| formula | symmetry | functional | average electron effective mass [m₀] |
|---|---|---|---|
| Rb2ScNpSe4 | P2/m, monoclinic | r²SCAN+rVV10 | 0.67 |
| Cr2Se3 | R-3c | DFT (r2SCAN) | 1.40 |
| NaCuF5 | C2/c, monoclinic | DFT (r2SCAN) | 1.20 |
| CsAgBiBr6 | C2, monoclinic | r²SCAN+rVV10 | 15.00 |
| TmSbO4 | P21/c, monoclinic | DFT (r2SCAN) | 0.50 |
| BaAl2Se4 | I422 | r²SCAN+rVV10 | 0.53 |
| DyHo2YN4 | P2/m, monoclinic | DFT (r2SCAN) | 0.20 |
| Na5AlS4 | P21/m, monoclinic | DFT (r2SCAN) | 0.33 |
| LiPdF5 | C2/c, monoclinic | DFT (r2SCAN) | 1.80 |
| NiInTeO6 | P42nm, tetragonal | r²SCAN+U | 3.10 |
| CsY(SeO4)2 | P-3 | DFT (r2SCAN) | 0.65 |
| CaNpO2(SeO3)2 | P-1, triclinic | DFT (r2SCAN) | 23.00 |
| IrPTe | Pca21, orthorhombic | DFT (r2SCAN) | 0.66 |
| K3Tm3NpS8 | R-3m, rhombohedral | r²SCAN+rVV10 | 4.30 |
| RbLiRe2O8 | C2/m, monoclinic | DFT (r2SCAN) | 5.20 |
| K3AgPu2S6 | C2/m, monoclinic | r²SCAN+rVV10 | 14.00 |